## Cs2Pb2Cl3Br3 (Cm), -1.6% biaxial strain in the (100) plane
PET-OMAD-S+D3(BJ) (machine-learned potential) results
energy relative to the unstrained structure: 1.835 meV atom⁻¹
⟨σ_∥⟩ (tension positive): -0.488 GPa

## In4GaPAs4 (No. 107), -4.5% strain along the [100] axis, no transverse cell relaxation
DFT (PBE) results
mean nearest-neighbour distance: 2.710 Å
d_min(P–first shell): 2.535 Å
longest P–neighbour distance in the first coordination sphere: 2.836 Å